First-principles data

mBEEF predicts that Ir$_5$Ta (Cmmm, orthorhombic) (-0.75% (001) biaxial strain) has a cell volume per atom of 14.0 Å3/atom.